Calculated properties

Within PBE, a freestanding sheet of Ti₂Te₂P is found to have a DOS within ~0.4 eV of EF of 0.467 states/eV per atom.

Within r2SCAN, Au substituting for Ag (site 1 of 2) in Ag (R-3m) (16.7% Au) is found to have a DOS within ~0.4 eV of EF of 0.261 states/eV per atom.

Within rev-vdW-DF2, HfPtS₂Te₂ (Pm) is found to have a DOS within ~0.4 eV of EF of 0.238 states/eV per atom.

Within PBE, V substituting for Ti (site 2 of 2) in HfTiN2 (P2/m) (1 in 6) is found to have a DOS within ~0.4 eV of EF of 0.410 states/eV per atom, a spin polarization near the Fermi level of -0.61 %, a total spin moment ms of the cell of 1.142 Bohr magnetons and a highest spin moment of any atom of 1.477 Bohr magnetons.